Calculated properties

formula & symmetry & system & functional & remark & e²Qq/h (⁵⁵Mn) [MHz] \\
\hline
wurtzite GaN & P63mc & Sc_Ga–Mn_Ga pair, charge 0, spin 2, about Cs symmetry, nucleus: Mn with 4 N at 1.92 to 2.04 Å, part of the defect and with the most spin & r2SCAN on HSE06 geometries & not checked against measurements & 50.8 \\